Within PBEsol on HSE06 geometries, F on the C site paired with vanadium on the Si site in 4H-silicon carbide [P6₃mc] (4H crystal, complex on hexagonal (h) carbon and cubic (k) silicon sites, Q = +1, electron spin 3/2, roughly C1 geometry) (remark: this charge is never the stable one; a state with opposed spins is lower; the ground state is unsure) is found to have a net spin on all the C atoms of 0.28 electrons, a net spin on all the F atoms of 0.15 electrons, a net spin on all the Si atoms of 0.70 electrons and a net spin on all the V atoms of 1.87 electrons.
Within HSE06, the Mg–Sn complex (Mg_C–Sn_C) in diamond (carbon) (+2 charge state, spin-1, near-C_3v symmetry) (remark: probably depends on the cell's size) is found to have a net spin on all the C atoms of 1.96 electrons, a net spin on all the Mg atoms of 0.03 electrons and a net spin on all the Sn atoms of 0.01 electrons.